Formula	Symmetry	Theory	Median energy of optical transitions [eV]
Pb$_2$AgCuS$_2$F$_2$	No. 115	G0W0+BSE	4.220
Pb$_6$S$_2$SeTe$_3$	No. 12	DFT (PBEsol)	2.150